Calculated properties

With rev-vdW-DF2, we obtain for the reaction MoO2Cl2(g) + 2/3 NH3(g) → Mo(s) + 1/3 N2(g) + O2(g) + 2 HCl(g) (remark: this method missed its lab check, putting depositions too far uphill) an electronic energy change of the reaction, ΔE of 5.92 eV, a Gibbs free energy of reaction at 200 °C and 1 bar partial pressure of each gas of 4.69 eV, a Gibbs free energy of reaction at 300 °C and 1 bar partial pressure of each gas of 4.48 eV and a Gibbs free energy of reaction at 400 °C and 1 bar partial pressure of each gas of 4.27 eV. Calculations on one Sb atom on free-standing graphene with a divacancy whose 4 rim atoms each carry one H with r2SCAN+rVV10 (remark: not checked against measurements) yield an energy barrier for passing through the monolayer from the landing site of 2.76 eV. Calculations on an intermediate of the gas-phase ligand exchange TaF5 + AlH3 → TaHF4 + AlH2F (singlet, with both the old and the new bonds) with r2SCAN-D4//ωB97X-D3(BJ) (remark: not checked against measurements) yield an enthalpy relative to the separated reactants at 298 K of -131.1 kJ mol⁻¹. With DD-PBE0 on HSE06 geometries, we obtain for interstitial H next to interstitial H in HfO2 (Pca21) (charge +1, spin 1/2, about C1 symmetry, nucleus: Hf with 7 O at 2.13 to 2.21 Å and 1 H at 2.45 Å, 2.59 Å from the atom with the most spin) (remark: this charge is never the stable one; the electron may be partly the host's own) a local spin population from Voronoi analysis of 0.198 electrons. With r2SCAN+rVV10, we obtain for SiMe4 adsorbed on 4H-SiC(0001), with one OH on each top Si atom (coverage 1.02 per nm², intact) (remark: an idealized termination) a net charge of the adsorbed species by Bader partitioning of 0.01 e and a shift in the local vacuum level above the surface upon adsorption of 0.03 eV. Calculations on Fe in place of Ti paired with a vacancy of O at the head-to-tail 90° domain wall on (101) in tetragonal PbTiO3 (charge +1, defect at (0.5, 0.5, 0.5) and (0, 0.5, 0.5) of the non-polar parent's cell, one defect per 89 Å² of wall) with r2SCAN on r2SCAN+rVV10 geometries (remark: not checked against measurements; the periodic cell distorts the wall's potential step; uncorrected for its images' field, which can attract the wall; a lower bound) yield an overall energy barrier for the domain wall to pass the defect, easier direction of 0.177 eV and an overall energy barrier for the domain wall to pass the defect, harder direction of 0.313 eV. Calculations on a Ga atom (bonded to 4 O at 1.84 to 1.97 Å) in amorphous 2:1:2 indium-gallium-zinc oxide (defect-free, melt-quenched sample 3) with r2SCAN with semicore states (remark: such values missed their lab check; a learned potential made the glass) yield a ⁷¹Ga QCC (C_Q) of 29.9 MHz. Calculations on Hf in place of one Ti atom 1.0 Å below the Si-terminated C54-TiSi2(111) surface (axes a < b < c) with rev-vdW-DF2 (remark: the clean surface is partly reconstructed) yield a perpendicular height of hafnium measured from the outermost atoms of the clean surface of -0.85 Å, a Hf displacement from the ideal lattice site of 0.13 Å, a distance between Hf and the closest Si atom of 2.57 Å, a Bader charge on Hf of 1.20 e and a Δr_max (host atoms) of 0.18 Å. Calculations on a surface Ru atom (bonded to O and 9 Ru, and to Cl of the adsorbate; 1.1 Å below the adsorbate-free surface's top heavy atom) beside reacted SiMe3Cl (split into C3H9Si (on O) and Cl (on Ru)) on O-precovered Ru(0001) (0.25 ML, hcp sites, 2×2) (surface coverage 0.99 nm⁻²) with r2SCAN on r2SCAN+rVV10 geometries (remark: other products may be lower) yield a Bader effective charge of ruthenium in the ground state of 0.31 e and a final-state Bader charge of Ru, including the core-hole charge of -0.01 e. Calculations on CaTiO3 in the perovskite structure with 1 vacant Ca site and 1 vacant O site for every 8 formula units (lowest-energy configuration found, zero stress, space group P1) with r2SCAN+rVV10 (remark: not checked against measurements; functionals give different space groups) yield a mean calcium–ligand distance of 2.459 Å, a shortest Ca bond length of 2.299 Å, an ECoN(Ca) of 7.6, a maximum displacement d_max of Ca from its ideal site of 0.43 Å, a mean titanium–ligand distance of 1.924 Å and a shortest Ti bond length of 1.822 Å. Calculations on Zr-site Al (Al(Zr)) in ferroelectric orthorhombic zirconium dioxide with DD-RSH-CAM (remark: this method missed its lab check) yield a (-1/+1) defect level above the top of the valence band of 2.10 eV and a (-1/+1) defect level below the bottom of the conduction band of 4.37 eV. With r2SCAN, we obtain for wurtzite GaN with Sc on 50% of the cation sites, with the dopants filling adjacent basal planes in turn (stress-free, Ga24Sc24N48 cell, single domain) (remark: not checked against measurements) an elastic stiffness C11 of 269 GPa, an elastic stiffness C12 of 116 GPa, an elastic stiffness C13 of 117 GPa, an elastic stiffness C33 of 244 GPa and an elastic stiffness C44 of 59 GPa. With r2SCAN on r2SCAN+rVV10 geometries, we obtain for an F atom (in C4F6, which has no bond to the surface; bonded to C; F-C 1.34 Å; one of 4 alike) of reacted octafluorocyclobutane (split into C4F6 (with no bond to the surface) and 2 × F (on Si)) on bare NiSi(010), in the setting Pnma, whose b is the shortest axis (coverage 0.89 per nm²) (remark: the thin slab distorts; the surface is metastable, as it has a lower form; other products may be lower) a Bader effective charge of fluorine in the ground state of -0.65 e and a range of initial-state F 1s core-level shifts among like atoms (max − min) of 0.21 eV. With PBEsol, we obtain for non-polar orthorhombic (Pbcn) HfO2 with Si on 6.25% of the cation sites (clamped to the polar phase's (111) plane at +3% biaxial strain, in its own lowest orientation, one quasi-random Hf30Si2O64 cell) (remark: not checked against measurements) an energy difference ΔE w.r.t. the monoclinic (m) film of 36.3 meV per formula unit. Calculations on the reaction O-H* + RuO4 → O-RuO3(OH)* at a full inhibitor layer of butyl(dimethylamino)dimethylsilane (bound by SiMe2(nBu)(NMe2) + H* → SiC6H15* + C2H7N; 2.1 per nm²) on amorphous SiO2 with 4.1 OH per 100 Å² of surface (simulation cell cross-section 1.45 nm²) with r2SCAN+rVV10 (remark: not checked against measurements; one patch of a glass that a learned potential made; the slab has a lower form) yield a transition-state energy relative to the separated reactants of 0.99 eV, an E_a from the adsorbed state of 1.59 eV, an E_TS(inhibited) − E_TS(uninhibited), each at its best site of 0.35 eV and an energy of the adsorbed products relative to the separated reactants of 0.76 eV. With rev-vdW-DF2, we obtain for Nb(cyclo[CCHCHCHCH])* dissociation on Si-terminated NbSi2(10-12) (forming Nb* + cyclo[CCHCHCHCH]*) (remark: this method missed its lab check; the surface itself rearranges; a much lower path may exist; DFT didn't follow the whole path; the saddle is mainly another motion than the bond's breaking) a barrier height from the adsorbed reactant to the transition state of 2.76 eV. With PBE0-D3(BJ)//ωB97X-D3(BJ), we obtain for the gas-phase protolysis Pt(CH3)3Cp + HCl → Pt(CH3)2CpCl + CH4 (remark: the same calculation in ωB97M-V missed its lab check on transition metals' reaction enthalpies) a ΔH_rxn at 298 K of -71.7 kJ mol⁻¹. With rev-vdW-DF2 on r2SCAN+rVV10 geometries, we obtain for the reaction Si-O + CH3OH → Si-OCH3 + H-O of one molecule with one Si-O bond in OSG (SiCOH) with two methyl groups per three Si atoms (modeled as Si27C18O45H54) (minimum over the sampled bonds of this type) (remark: barely checked against measurements; the glass is a bond-switching model; probably about 0.2 eV too low, to judge by coupled cluster on molecules) a reaction barrier measured from the free molecule and the empty glass of 0.70 eV. Calculations on Hf_Al in CoAl(110) (Al/Co-terminated, site depth 2.1 Å) with RPBE on rescaled rev-vdW-DF2 geometries (remark: the same calculation in rev-vdW-DF2 missed its lab check on pure metals) yield a substitution energy of Hf for Al relative to bulk Hf and bulk Al of 0.32 eV and an energy change on moving the impurity to this site from an equivalent site 4.1 Å below the surface of -0.23 eV. With optB88-vdW//r2SCAN+rVV10, we obtain for HfCl4 adsorbed on a full inhibitor layer of acetylacetone (enol) (bound by Hacac + OH* → C5H7O2* + H2O; 3.1 per nm²) on amorphous Ta2O5 with 4.7 OH per 100 Å² of surface (simulation cell cross-section 1.27 nm²) (remark: not checked against measurements; one patch of a glass that a learned potential made; the slab has a lower form) a molecular adsorption energy (negative if bound) of -1.79 eV. Calculations on the gas-phase dissociative ionization e⁻ + Mo(iPrCp)2H2 → Mo(iPrCp)H2 + iPrCp⁺ (rearranged) + 2 e⁻ with PBE0-D3(BJ)//ωB97X-D3(BJ) (remark: not checked against measurements) yield a thermochemical threshold at 0 K of 11.90 eV. Calculations on the As-Ga pair (As(N)–Ga(i)) in alpha-gallium nitride (charge +3, atom: As with 5 Ga at 2.29 to 2.46 Å, part of the defect) with r2SCAN ΔSCF (remark: such values missed their lab check) yield an As 3d core-level shift with respect to As_Ga in the +2 charge state of -3.31 eV, an As 3d BE shift due to initial-state effects, relative to the As-on-Ga defect at q = +2 of -3.25 eV and a final-state relaxation contribution to the As 3d BE shift (reference: As on the Ga sublattice at charge +2) of -0.06 eV. With rev-vdW-DF2 on r2SCAN+rVV10 geometries, we obtain for the reaction Si-N + NH3 → Si-NH2 + H-N of one molecule with one Si-N bond in Si40O40N18C10H14 model of amorphous SiOCN with 11 at.% hydrogen (minimum over the sampled bonds of this type) (remark: the same calculation in r2SCAN+rVV10 missed its lab check on reaction energies; the glass is a bond-switching model) a reaction energy ΔE referenced to the isolated molecule and the bare glass, negative if favorable of -0.86 eV. With r2SCAN+rVV10 with spin–orbit coupling, we obtain for Te_S in free-standing monolayer 1T-ZrS2 (remark: one charge is never the lowest in HSE06 (negative U); such values missed their lab check) a (+1/+2) defect level above the top of the valence band of -0.10 eV, a (+1/+2) defect level below the bottom of the conduction band of 1.59 eV, an ε(+2/+1) vs. vacuum of -6.86 eV, a (0/+1) defect level above the top of the valence band of 0.05 eV, a (0/+1) defect level below the bottom of the conduction band of 1.45 eV and an ε(+1/0) vs. vacuum of -6.71 eV. Calculations on the gas-phase dissociative electron attachment e⁻ + SiCl3(NHMe) → SiCl3 + NHMe⁻ with PBE0-D3(BJ)//ωB97X-D3(BJ) (remark: not checked against measurements) yield a thermochemical threshold at 0 K of 3.95 eV. Calculations on gaseous CoCl2(py) (name: dichloro(pyridine)cobalt) with ωB97M-V without VV10//ωB97X-D3(BJ) (remark: not checked against measurements) yield a static electronic polarizability (α_xx + α_yy + α_zz)/3 of 17.7 Å3. Calculations on Sn(C6H4O2)(OH)2²⁻ (aq) (distorted seesaw, singlet, ligand bound by 2 phenolic O; ligand, in any protonation state: catecholate) with B3LYP-D4/C-PCM with no outer waters yield a length of the O–H bond to the most positive H atom of 0.970 Å, a zero-point energy correction of 286.4 kJ mol⁻¹ and a coordination number of Sn of 4. With harmonic transition-state theory on optB88-vdW//rev-vdW-DF2, we obtain for CH3CH2CHC* → CH3CHCHC* + H* on Co(0001) (remark: the same calculation in rev-vdW-DF2 missed its lab check on barriers) a log10 of the forward rate constant in s⁻¹ at 200 °C of 4.7, a log10 of the forward rate constant in s⁻¹ at 300 °C of 6.1, a log10 of the forward rate constant in s⁻¹ at 400 °C of 7.1 and a common logarithm of the rate constant of the back reaction in s⁻¹ per site, at 300 °C and unit coverages of 6.5. With PBEsol ΔSCF on r2SCAN+rVV10 geometries, we obtain for an F atom (bonded to C; one of 6 alike) of intact adsorbed hexafluoroacetylacetone (enol) on a-Al2O3 functionalized with OH at 7.2 groups/nm² (surface coverage 0.90 nm⁻²) (remark: not checked against measurements; one small patch, and a learned potential made the glass; the surface is metastable, as it has a lower form) a F 1s CLS w.r.t. the C-bound F site of gas-phase H(hfac) (heavy-neighbour distance 1.34 Å) of -1.03 eV. With harmonic transition-state theory on rev-vdW-DF2, we obtain for the decomposition of chemisorbed or physisorbed ScI2 to surface-bound ScI and I on Al/Sc-terminated Al3Sc(111) (remark: this method missed its lab check on barriers) a log10 of the forward rate constant in s⁻¹ at 200 °C of 3.8, a log10 of the forward rate constant in s⁻¹ at 300 °C of 5.3, a log10 of the forward rate constant in s⁻¹ at 400 °C of 6.4 and a common logarithm of the rate constant of the back reaction in s⁻¹ per site, at 300 °C and unit coverages of 12.0. With transition-state theory on optB88-vdW//r2SCAN+rVV10, we obtain for bis(ethylcyclopentadienyl)ruthenium adsorbed on a full inhibitor layer of acetylacetone (enol) (bound by Hacac + OH* → C5H7O2* + H2O; 2.8 per nm²), less one molecule per cell, on Cu2O(100) with 5.6 bridging OH per nm² (a model of copper's native oxide) (1.43 nm² cell) (remark: not checked against measurements; with estimated vibrations) an Arrhenius activation energy of molecular desorption at 250 °C of 0.99 eV, a base-10 logarithm of the rate constant for desorption of the intact molecule in s⁻¹ at 150 °C of 6.4, a base-10 logarithm of the rate constant for desorption of the intact molecule in s⁻¹ at 250 °C of 8.7 and a base-10 logarithm of the rate constant for desorption of the intact molecule in s⁻¹ at 350 °C of 10.2. With ωB97M-V//ωB97X-D3(BJ), we obtain for the gas-phase dissociation Os(OH)3⁻ → Os(OH)2 + OH⁻ (remark: not checked against measurements; includes a large, rough spin-orbit shift; a ground state's spin is unsure) a dissociation energy at 0 K of 2.82 eV.